DFT results

Q: What does RPBE ΔSCF on r2SCAN+rVV10 geometries give for a surface Ru atom (bonded to 6 Al and 4 Ru, and to 3 C of the adsorbate; 0.1 Å above the adsorbate-free surface's top heavy atom) beside reacted hexafluorobutadiene (split into 3 × F (on Al and Ru) and C4F3 (on Al and Ru)) on bare RuAl(110) (coverage 1.00 per nm²) (remark: its lab check passed, but had no case like this; other products may be lower)?
A: The XPS chemical shift of Ru 3d5/2 from the substrate component is 0.83 eV.